Simulation summary

We ran rev-vdW-DF2 on Ta(NH3)Cp(CO)4 adsorbed on N-terminated ε-TaN(10-11) and found that its sum of net atomic Bader charges over the adsorbate is -3.12 e, its adsorption-induced work function change at a coverage of one adsorbate per 1.96 nm² is 0.24 eV and its highest-frequency harmonic mode of the adsorbate is 3450 1/cm. When interstitial hydrogen close to the interface of o-Hf₀.₅Zr₀.₅O₂(100) with amorphous Al₂O₃ (3.6 Å from interface 1 in a-Al₂O₃, bonded to 1 O for q = +1 and to 2 Al for q = -1) is calculated with hybrid DFT (HSE06) (remark: one site in one model; a metastable level; this method missed its lab check; includes rebonding), the vertical 0 → -1 transition level above the valence band maximum of orthorhombic Hf₀.₅Zr₀.₅O₂ is 5.22 eV, the energy gained by relaxing the defect in charge state -1 from the geometry of charge state 0 is 2.77 eV, the vertical -1 → 0 transition level above the valence band maximum of orthorhombic Hf₀.₅Zr₀.₅O₂ is 0.46 eV, the energy gained by relaxing the defect in charge state 0 from the geometry of charge state -1 is 1.99 eV and the mass-weighted structural difference between the equilibrium geometries in charge states 0 and -1 is 5.8 amu^½ Å. When an O atom (bonded to 3 In and 1 Ga at 1.87 to 2.28 Å) in amorphous In-Ga-O with In:Ga = 1:2 (no defects, quench #5) is calculated with LAK on r2SCAN geometries (remark: such values missed their lab check; a learned potential made the glass), the ¹⁷O quadrupolar coupling constant C_Q is 2.48 MHz. When the reaction Si-Si + NH3 → Si-NH2 + H-Si of one molecule with one Si-Si bond in silicon-rich amorphous SiN:H network in which H makes up 13% of the atoms (Si₅₂N₅₆H₁₆ cell) (at one 2.37 Å bond picked as typical, with the attacked Si bonded to 2 N and 2 Si, and the leaving Si to 1 H, 2 N and 1 Si at angles of 100°, 114° and 119° to the bond) is calculated with r2SCAN on r2SCAN+rVV10 geometries (remark: not checked against measurements; the glass is a bond-switching model), the E(pre-reaction complex) − E(empty glass) − E(free molecule) is -0.34 eV. When La on Hf's site next to Si on Hf's site in HfSiO4 [I41/amd] (charge -2, spin 1/2, about C1 symmetry, nucleus: Si with 3 O at 1.71 to 1.77 Å, part of the defect and with the most spin) is calculated with DD-PBE0 on HSE06 geometries, the integrated spin magnetization in the atom's Voronoi volume is 0.620 electrons. When the reaction NH2(surface) + HBr(g) → Br(surface) + NH3(g) on partially Br-exchanged AlN(101̄0) (6.5 NH₂ per nm² replaced by Br), originally with one NH₂ on each top Al and one H on each top N (0.93 nm² surface cell) is calculated with HSE06//r2SCAN+rVV10 (remark: not checked against measurements), the average ΔE of reaction over the coverage range from zero to the present coverage is -0.60 eV and the average reaction energy from 4.3 per nm² to this coverage is -0.10 eV. When a self-supporting film (orientation (110), thickness 2.97 nm) of AlOs [Pm3̄m] (14-layer slab) is calculated with PBEsol on rescaled r2SCAN geometries, the density of states at the Fermi level is 0.726 states/(eV atom). We ran optB88-vdW//rev-vdW-DF2 on CH₂CHCH adsorbed on the Al(CH₃)-precovered (5.9 nm⁻²), Al/Rh-terminated RhAl(110) surface (surface cell area 1.01 nm²) (remark: the same calculation in rev-vdW-DF2 missed its lab check on clean surfaces; the layer rearranges into a higher form than its reference, and a lower one may exist; an adsorbed state may be short-lived) and found that its formation energy ΔEf with respect to gaseous CH₄ and H₂ is 4.75 eV and its change in adsorption energy relative to the clean surface (positive = weaker binding) is 1.49 eV. We ran rev-vdW-DF2 on the reaction Al(CH3)2Cl* → Al(CH3)2* + Cl* on Al-terminated γ-TiAl(110) precovered with 4.4 N(CH3)2 per nm² (1.37 nm² cell) (remark: this method missed its lab check on clean surfaces' barriers; the saddle has no imaginary mode on a rigid slab; the layer rearranges into a higher form than its reference, and a lower one may exist) and found that its Ea from the adsorbed reactant is 0.85 eV and its energy of the activated complex relative to the reactant in the gas phase is 0.35 eV. When HfO₂:(Y,Mo) in the polar Pca2₁ phase, on 6.25% and 3.12% of cation sites respectively (no applied stress, one SQS realization with cell contents Hf₂₉Y₂MoO₆₄) is calculated with r2SCAN+rVV10, the ECN(Y) is 6.7, the average length of bonds to Y is 2.257 Å, the ECN(Hf) is 6.7, the average length of bonds to Hf is 2.131 Å, the ECN(Mo) is 6.0 and the average length of bonds to Mo is 1.958 Å. We ran hybrid DFT (HSE06) on the Li_Ga-N_O associate in β-gallium(III) oxide [C2/m] (charge +2, spin 1/2, on the Ga site with 4 O at a mean 1.84 Å and the O site with 3 Ga at a mean 1.87 Å, about C1 symmetry, nucleus: O with 1 N at 1.33 Å and 2 Ga at 2.17 to 2.22 Å, 1.33 Å from the atom with the most spin) and found that its a_iso(¹⁷O) is -28.4 MHz, its anisotropic part b of the ¹⁷O hyperfine interaction (A∥ = a_iso + 2b) is -32.0 MHz, its quadrupolar coupling constant χ of oxygen-17 is -13.0 MHz, its EFG asymmetry (Vxx − Vyy)/Vzz is 0.22, its integrated spin magnetization in the atom's Voronoi volume is 0.173 electrons and its PAW-sphere s spin population of the atom is 0.004 electrons. We ran PBEsol on rescaled r2SCAN geometries on sulfur interstitial migration in titanium [P6₃/mmc] (remark: not checked against measurements) and found that its migration energy Em within the (001) plane excluding ZPE is 0.98 eV and its migration energy Em within the (001) plane including r2SCAN ZPE is 0.95 eV. We ran r2SCAN+rVV10 on the etch step (*N)SiF3 + HF(g) + NH3(g) → *NH + NH3(g) + SiF4(g) (HF breaking the last Si-N back bond, with NH3 as the proton's relay; once the site has reacted with 2 HF) on a-Si₃N₄ surface at coverages of 4.3 nm⁻² for NH₂ and 4.3 nm⁻² for NH (surface Si with pre-reaction bonds to F of 1.58, 1.58 and 1.58 Å and to N of 1.67 Å, of which the 1.67 Å one breaks, lateral cell area 1.16 nm²) (remark: its edge-sharing tetrahedra may be unusually reactive; one patch of a glass that a learned potential made; one site of one small amorphous model; the surface is metastable, as it has a lower form) and found that its ZPVE term in ΔEr (sep. reactants → sep. products) is 0.08 eV. We ran r2SCAN on HSE06 geometries on the Al_Hf-W_Hf associate in ordered Hf₀.₅Zr₀.₅O₂ [Pc] (polar orthorhombic phase, Hf and Zr in alternate (001) planes, charge -1, spin 1, about C1 symmetry, nucleus: Hf with 7 O at 2.05 to 2.26 Å, 3.54 Å from the atom with the most spin) and found that its integrated spin magnetization in the atom's Voronoi volume is 0.003 electrons. We ran DFT (r2SCAN) on an O vacancy holding one H (charge 0; as H on metal; the missing O was bonded to 1 Ga and 3 Zn; nearest metals Zn at 1.8 Å, Zn at 1.9 Å, Ga at 1.9 Å, Ga at 2.9 Å and Zn at 3.0 Å) in amorphous Ga-Zn-O with Ga:Zn = 1:1 (remark: not checked against measurements; a learned potential made the glass; it may ionize in a larger cell; this form is never the stable one in HSE06) and found that its square root of the second central moment of the full EPR spectrum due to In, Ga and H hyperfine interactions is 147.2 mT, its overall ESR hyperfine broadening from In, Ga and H nuclei (standard deviation σ, single dominant nucleus excluded) is 10.3 mT and its fractional spin participation ratio in a supercell of approximately 160 atoms is 0.029. We ran hybrid DFT (HSE06) on a Bi_B center in zinc-blende boron arsenide (ground-state configuration in each charge state) (remark: not checked against measurements) and found that its relaxation volume in charge state 0 is 27.9 Å^3, its slope of the defect formation energy versus biaxial strain in the (001) plane (tensile positive) for charge state 0 is -386 meV/%, its lowest slope of formation energy vs. tensile strain among defect orientations, uniaxial stress along [110], charge 0 is -215 meV/% and its strain derivative of the defect formation energy for uniaxial stress along [110] (tensile strain positive), charge state 0, maximum over defect orientations is -164 meV/%.